Simulation summary

Formula; Case; Theory; Remark; Infrared intensity (per cell, field normal to the surface) [km/mol]
OH/H-terminated Ge(100)-(2×1) (one of each per dimer, all OH on the same side of the dimer row); "band of the Si-O stretch of O bonded to Ge and Si (mixed with the Ge-O stretch of O bonded to Ge and Si; one mode per cell) at the reacting site after the step O-H* + SiMe3(NMe2) → O-SiMe3* + HNMe2, simulation cell of 1.3 nm²"; GGA-PBEsol; "not checked against measurements; the product may have lower forms"; 160
hydrogen-terminated silicon (111) with one hydrogen atom on every surface atom; "band of the umbrella of CH3 bonded to N (mixed with the antisymmetric deformation of CH3 bonded to N; 3 modes per cell) at the reacting site after the step Si-H* + Hf(NEtMe)4 → Si-Hf(NEtMe)3* + HNEtMe, simulation cell of 1.2 nm²"; rev-vdW-DF2; "not checked against measurements; the product may have lower forms"; 2.2